Computed values

When LiGaSSe in I212121 is calculated with HISS, the electron effective mass m* is 0.30 m₀. When Rb2Mg2PAs in P4mm is calculated with LAK, the electron effective mass m* is 0.20 m₀. We ran HISS on LaAlSeS in Pm and found that its electron effective mass m* is 0.51 m₀. We ran DFT-r2SCAN on KCuS in P63/mmc and found that its electron effective mass m* is 0.20 m₀. We ran GFN1-xTB (tight binding) on HfZrTaNb5S12 in P1 and found that its electron effective mass m* is 1.99 m₀. When magnesium indium telluride (MgIn2Te4) in I4/m is calculated with DFT-r2SCAN, the electron effective mass m* is 0.27 m₀. We ran DFT-r2SCAN on Cu2CdSiSTeSe2 in Cm and found that its electron effective mass m* is 0.13 m₀. We ran SCAN on Ga2AlP2As in I-4m2 (remark: doubtful) and found that its electron effective mass m* is 0.36 m₀.